Simulation summary

GeHgTe2 in R-3m was studied in PET-MAD-S 1.6 (machine-learned potential), where its volume per atom equals 28 Å³/atom.
ordered Ga0.5In0.5 in R-3m was studied in PBE, where its DOS near EF (about ±0.2 eV) equals 0.384 states/eV per atom and its mean carrier speed at the Fermi energy equals 13.37 10⁵ m/s.